Compound	Space group	System	Theory	Result
AlTh2(101) surface	I4/mcm	6.7 Å slab	r2SCAN	mean NN distance 3.047 angstrom; film thickness (nucleus to nucleus) 5.086 angstrom; minimum distance between any two atoms 2.840 angstrom
In2TeSe	Cm	2D slab, 2 monolayers	r²SCAN+D3(BJ)	mean NN distance 2.710 angstrom; thickness between the outermost atoms 14.49 angstrom; mean layer spacing 8.783 angstrom
In2Ca3As4(001) surface	Pnnm	8.7 Å slab	PBEsol	mean NN distance 2.727 angstrom; film thickness (nucleus to nucleus) 7.055 angstrom; minimum distance between any two atoms 2.601 angstrom
CoVSi(010) surface	Pnma	3.6 Å slab	PBE	mean NN distance 2.249 angstrom; film thickness (nucleus to nucleus) 2.370 angstrom; minimum distance between any two atoms 2.217 angstrom
GaNiTi(10-10) surface	P-62m	5.8 Å slab	PBEsol	mean NN distance 2.454 angstrom; film thickness (nucleus to nucleus) 4.290 angstrom; minimum distance between any two atoms 2.396 angstrom
NbN	-	(10-10) film, about 8 Å thick, with Zr for the outermost Nb	PBE	mean NN distance 2.180 angstrom; thickness between the outermost atoms 6.662 angstrom; first-neighbor distance from a substitutional site to the film's host atoms 2.178 angstrom
Si3C2Ge(100) surface	I-4m2	8.1 Å slab	PBEsol	mean NN distance 1.955 angstrom; film thickness (nucleus to nucleus) 8.037 angstrom; minimum distance between any two atoms 1.810 angstrom
SnGeSb2Te5(010) surface	Cm	12.4 Å slab	PBE	mean NN distance 2.846 angstrom; film thickness (nucleus to nucleus) 10.04 angstrom; minimum distance between any two atoms 2.747 angstrom
Cd2SrSb2	-	(11-20)-cut slab, t ≈ 9 Å, outermost Sb atoms replaced with P	PBEsol	mean NN distance 2.750 angstrom; thickness between the outermost atoms 6.806 angstrom; first-neighbor distance from a substitutional site to the film's host atoms 2.582 angstrom
AlRe2B2(110) surface	Cmmm	5.8 Å slab	LDA	mean NN distance 2.027 angstrom; film thickness (nucleus to nucleus) 4.570 angstrom; minimum distance between any two atoms 1.698 angstrom
LT-PtTiGe(110) surface	-	8.4 Å slab	PBEsol	mean NN distance 2.500 angstrom; film thickness (nucleus to nucleus) 6.307 angstrom; minimum distance between any two atoms 2.472 angstrom
Pt3W(100) surface	I4/mmm	5.9 Å slab	PBE	mean NN distance 2.704 angstrom; film thickness (nucleus to nucleus) 3.946 angstrom; minimum distance between any two atoms 2.697 angstrom